Q: What does G0W0@ωB97X-D3(BJ)//ωB97X-D3(BJ) give for gaseous PMe2(SiMe3) (name: dimethyl(trimethylsilyl)phosphine) (remark: not checked against measurements)?
A: The ionization energy of occupied level 12, counted from the highest, degenerate levels grouped is 22.1 eV, the ionization energy of occupied level 13, counted from the highest, degenerate levels grouped is 22.8 eV and the ionization energy of occupied level 14, counted from the highest, degenerate levels grouped is 23.5 eV.